MACE-MPA-0 (machine-learned potential) gives Mn2ZrTiO6 [R3] an atomic volume of 12.2 Å3/atom.

PBE predicts that ordered In₀.₅Ga₀.₅Bi [#115] has an atomic volume of 36.8 Å3/atom.